DFT results

When rhombohedral CdSbP (R3m) is calculated with MS0, the near-Fermi-level density of states (DOS, window half-width ≈ 0.4 eV) is 0.336 states/eV per atom.